Ge3Si3N8 (Pm), neutral Ge vacancy (site 1 of 3), 28-atom cell
functional: PBE0
calculated widest gap in the density of states around E_F: 2.071 eV
total magnetic moment per cell: 4 μ_B
highest spin moment of any atom: 0.725 μ_B